r2SCAN+rVV10 run on ordered Cs0.75Li0.25Br (Pnma, orthorhombic) finished: field gradient Vzz (Li) = 0.059 ×10²¹ V/m², field gradient's asymmetry (Li) = 0.90, quadrupole coupling size (Li) = 0.057 MHz, highest NQR line (Li) = 0.032 MHz
r2SCAN run on Y2PdCu2 (C2/m) finished: field gradient Vzz (Pd) = -8.09 ×10²¹ V/m², field gradient's asymmetry (Pd) = 0.51, quadrupole coupling size (Pd) = 129 MHz, highest NQR line (Pd) = 37.0 MHz
r2SCAN+rVV10 run on KZnP (P-6m2) finished: field gradient Vzz (K) = -2.11 ×10²¹ V/m², field gradient's asymmetry (K) = 0.00, quadrupole coupling size (K) = 3.08 MHz, highest NQR line (K) = 1.54 MHz, field gradient Vzz (Zn) = 14.4 ×10²¹ V/m², field gradient's asymmetry (Zn) = 0.00
r2SCAN+rVV10 run on BiK5Cl8 (I-4, tetragonal) finished: field gradient Vzz (Bi) = 12.2 ×10²¹ V/m², field gradient's asymmetry (Bi) = 0.00, quadrupole coupling size (Bi) = 125 MHz, highest NQR line (Bi) = 20.8 MHz
r2SCAN run on Zn2Au2AgY (P-3m1, trigonal) finished: field gradient Vzz (Y) = -2.59 ×10²¹ V/m², field gradient's asymmetry (Y) = 0.00, field gradient Vzz (Ag) = 2.20 ×10²¹ V/m², field gradient's asymmetry (Ag) = 0.00, field gradient Vzz (Zn) = 5.81 ×10²¹ V/m², field gradient's asymmetry (Zn) = 0.00
r2SCAN+rVV10 run on BiPtBaSb (Cmcm, orthorhombic) finished: field gradient Vzz (Ba) = 1.81 ×10²¹ V/m², field gradient's asymmetry (Ba) = 0.33, quadrupole coupling size (Ba) = 10.3 MHz, highest NQR line (Ba) = 5.25 MHz, field gradient Vzz (Bi) = -34.7 ×10²¹ V/m², field gradient's asymmetry (Bi) = 0.10
r2SCAN+rVV10 run on SnInS3 (P-31m, trigonal) finished: field gradient Vzz (In) = -2.22 ×10²¹ V/m², field gradient's asymmetry (In) = 0.00, quadrupole coupling size (In) = 41.4 MHz, highest NQR line (In) = 6.90 MHz, field gradient Vzz (Sn) = -12.0 ×10²¹ V/m², field gradient's asymmetry (Sn) = 0.00
r2SCAN run on Sc2Pt9In (P4/mmm) finished: field gradient Vzz (Sc) = -0.10 ×10²¹ V/m², field gradient's asymmetry (Sc) = 0.00, quadrupole coupling size (Sc) = 0.558 MHz, highest NQR line (Sc) = 0.120 MHz, field gradient Vzz (In) = 1.57 ×10²¹ V/m², field gradient's asymmetry (In) = 0.00
r2SCAN+rVV10 run on AcCeK2Se4 (P2/m, monoclinic) finished: field gradient Vzz (Ac) = 11.0 ×10²¹ V/m², field gradient's asymmetry (Ac) = 0.36
r2SCAN run on Cu3Li4RbF12 (Im-3, cubic) finished: field gradient Vzz (Rb) = 0.00 ×10²¹ V/m², field gradient Vzz (Li) = 0.08 ×10²¹ V/m², field gradient's asymmetry (Li) = 0.00, quadrupole coupling size (Li) = 0.073 MHz, highest NQR line (Li) = 0.036 MHz, field gradient Vzz (Cu) = -17.4 ×10²¹ V/m²
r2SCAN run on Rh2CaSiP (I4mm, tetragonal) finished: field gradient Vzz (Si) = 1.75 ×10²¹ V/m², field gradient's asymmetry (Si) = 0.00, field gradient Vzz (P) = 1.73 ×10²¹ V/m², field gradient's asymmetry (P) = 0.00
r2SCAN run on LaPdSn4 (Cmcm) finished: field gradient Vzz (La) = 6.36 ×10²¹ V/m², field gradient's asymmetry (La) = 0.10, quadrupole coupling size (La) = 31.7 MHz, highest NQR line (La) = 6.78 MHz, field gradient Vzz (Pd) = 0.84 ×10²¹ V/m², field gradient's asymmetry (Pd) = 0.33
r2SCAN run on Sn3CoY3 (C2/m, monoclinic) finished: field gradient Vzz (Co) = -1.63 ×10²¹ V/m², field gradient's asymmetry (Co) = 0.96, quadrupole coupling size (Co) = 16.6 MHz, highest NQR line (Co) = 3.21 MHz
r2SCAN run on Al2Zn2Cu7 (Imm2, orthorhombic) finished: field gradient Vzz (Al) = 1.87 ×10²¹ V/m², field gradient's asymmetry (Al) = 0.62, quadrupole coupling size (Al) = 6.63 MHz, highest NQR line (Al) = 1.87 MHz
r2SCAN+rVV10 run on Ga2ZnTeSe3 (P1, triclinic) finished: field gradient Vzz (Zn) = -0.58 ×10²¹ V/m², field gradient's asymmetry (Zn) = 0.67, quadrupole coupling size (Zn) = 1.70 MHz, highest NQR line (Zn) = 0.475 MHz, field gradient Vzz (Te) = -29.5 ×10²¹ V/m², field gradient's asymmetry (Te) = 0.56
r2SCAN+rVV10 run on lithium triflate (LiCSO3F3) (P21/c, monoclinic) finished: field gradient Vzz (S) = 1.03 ×10²¹ V/m², field gradient's asymmetry (S) = 0.89, quadrupole coupling size (S) = 1.73 MHz, highest NQR line (S) = 0.971 MHz
r2SCAN run on Sn4Rh2Ni (R-3m, rhombohedral) finished: field gradient Vzz (Ni) = -5.26 ×10²¹ V/m², field gradient's asymmetry (Ni) = 0.00, quadrupole coupling size (Ni) = 20.6 MHz, highest NQR line (Ni) = 10.3 MHz, field gradient Vzz (Rh) = -7.04 ×10²¹ V/m², field gradient's asymmetry (Rh) = 0.00
r2SCAN run on Y3Mg3AgAl2 (P-62m) finished: field gradient Vzz (Y) = -5.22 ×10²¹ V/m², field gradient's asymmetry (Y) = 0.68, field gradient Vzz (Mg) = -0.07 ×10²¹ V/m², field gradient's asymmetry (Mg) = 0.66, quadrupole coupling size (Mg) = 0.342 MHz, highest NQR line (Mg) = 0.096 MHz
r2SCAN run on Zn2Sr6N (P21/c, monoclinic) finished: field gradient Vzz (Zn) = 1.94 ×10²¹ V/m², field gradient's asymmetry (Zn) = 0.61, quadrupole coupling size (Zn) = 5.72 MHz, highest NQR line (Zn) = 1.62 MHz, field gradient Vzz (N) = -0.57 ×10²¹ V/m², field gradient's asymmetry (N) = 0.23
r2SCAN run on AlCr4Nb (F-43m, cubic) finished: field gradient Vzz (Nb) = 0.00 ×10²¹ V/m², field gradient Vzz (Cr) = -3.11 ×10²¹ V/m², field gradient's asymmetry (Cr) = 0.00, quadrupole coupling size (Cr) = 11.3 MHz, highest NQR line (Cr) = 5.63 MHz, field gradient Vzz (Al) = 0.00 ×10²¹ V/m²
r2SCAN run on SmPN3 (C2/c, monoclinic) finished: field gradient Vzz (P) = -4.08 ×10²¹ V/m², field gradient's asymmetry (P) = 0.34
r2SCAN run on ZrGe3 (Cmcm, orthorhombic) finished: field gradient Vzz (Zr) = -1.26 ×10²¹ V/m², field gradient's asymmetry (Zr) = 0.02, quadrupole coupling size (Zr) = 5.38 MHz, highest NQR line (Zr) = 1.61 MHz
r2SCAN run on IrCa3NaO6 (R-3c, rhombohedral) finished: field gradient Vzz (Na) = -1.42 ×10²¹ V/m², field gradient's asymmetry (Na) = 0.23, quadrupole coupling size (Na) = 3.58 MHz, highest NQR line (Na) = 1.81 MHz, field gradient Vzz (Ca) = -2.63 ×10²¹ V/m², field gradient's asymmetry (Ca) = 0.46
r2SCAN run on LaFe2SiB (I4mm) finished: field gradient Vzz (Si) = -0.40 ×10²¹ V/m², field gradient's asymmetry (Si) = 0.00, field gradient Vzz (B) = 1.50 ×10²¹ V/m², field gradient's asymmetry (B) = 0.00, quadrupole coupling size (B) = 1.47 MHz, highest NQR line (B) = 0.737 MHz